unsupported (100) nanosheet of 8 cation layers taken from cubic rock-salt MgO (Fm-3m), bare slab subjected to a biaxial strain of +2% / r²SCAN+rVV10 (remark: not checked against measurements) / in-plane normal stress of the equally strained bulk along the 3.02 Å lattice vector (positive in tension) 6.46 GPa / transverse in-plane stress in an equally strained bulk crystal (⊥ to the cell's 3.02 Å side, tension taken as positive) 6.46 GPa / absolute off-diagonal in-plane stress σ_xy of the equally strained bulk crystal (x ∥ 3.02 Å lattice vector) 0.00 GPa / surface stress f along the 3.02 Å cell axis (f > 0 for tension) 3.65 N/m / surface stress in the in-plane direction orthogonal to the 3.02 Å edge of the surface cell (positive values tensile) 3.65 N/m / absolute value of the shear surface stress τ_xy with x parallel to the 3.02 Å lattice vector 0.00 N/m